LAK ΔSCF on r²SCAN geometries predicts that a Ga atom (neighbours O at 1.81, 1.83, 1.84 and 1.86 Å; nearest metal Zn at 3.03 Å) in amorphous InGaZnO4 of low density (5.53 g/cm³) (defect-free, quenched sample 1) (remark: not checked against measurements; a learned potential made the glass) has a core-level Ga 2p binding-energy shift (relative to its element's mean in the defect-free film) of -0.71 eV.